First-principles data

When a Ge vacancy defect (Vac(Ge)) in rutile germanium dioxide (charge -3, spin 1/2, about C1 symmetry, nucleus: Ge with 6 O at 1.86 to 1.92 Å, 1.92 Å from the atom with the most spin) is calculated with PBEsol on HSE06 geometries, the quadrupole coupling eQVzz/h of ⁷³Ge is 9.75 MHz and the net spin on the atom (in its Voronoi cell) is -0.006 electrons.